Simulation summary

F1 O2 V1(1 1 0) surface (P4/n) by r²SCAN+rVV10 => surface energy σ 0.16 J/m2
C5 Ti1 W4(0001) surface (P6_3/mmc) by r2SCAN => surface energy σ 4.25 J/m2